{"formula": "CCCCO* → CCC* + CO* on Ru(10-11)", "xc": "RPBE//rev-vdW-DF2", "ETS − EIS, with the adsorbed reactant as initial state [eV]": 0.39}
{"formula": "the reaction CH2C(O)CHC(CH)O* → CH2C(O)CHC(C)O* + H* on Mo(111)", "xc": "RPBE//rev-vdW-DF2", "ETS − EIS, with the adsorbed reactant as initial state [eV]": 0.54}